Simulation summary

r2SCAN+SOC predicts that tetragonal calcium magnesium lead germanide Ca₂MgPbGe₂ [P4̄m2] (P4̄m2 chemical order, 67% hetero-pairs) (remark: doubtful: it includes the strain energy of another functional's geometry) has a relative energy taking the P4̄m2 atomic ordering with 100% unlike-species pairs as zero of 21.93 meV atom⁻¹.